DFT results

La4Ga6O15 [#46], oxygen 1s core state, reference: IrO2, in space group 136; r²SCAN; core-electron binding energy (CEBE) measured from the VB top: 528.45 eV; ΔBE: -1.55 eV; initial-state contribution to the core-level shift: -3.22 eV; final-state screening contribution to the chemical shift: 1.67 eV
HfSiO4 [#141], oxygen 1s core state, reference: IrO2, in space group 136; r²SCAN; core-electron binding energy (CEBE) measured from the VB top: 528.65 eV; ΔBE: -1.35 eV; initial-state contribution to the core-level shift: -3.68 eV; final-state screening contribution to the chemical shift: 2.33 eV